{"formula": "Cd₄S₃Se", "sg": "#156", "xc": "B3LYP", "calculated band-gap energy [eV]": 1.88}
{"formula": "B11 TiAg", "sg": "P4/nmm", "case": "+1.5% uniaxial strain along [100], other dimensions held", "xc": "DFT-PBE", "calculated band-gap energy [eV]": 0.00}